formula & symmetry & case & functional & remark & work function [eV] \\
\hline
oP10-iron tetraboride & - & (010)-oriented surface, film 5.3 angstroms in thickness & DFT (LDA) & doubtful & 6.16 \\
Cu$_3$Zn & No. 166 & (11-20)-oriented surface, film 7.6 angstroms in thickness & DFT-PBE & - & 4.26 \\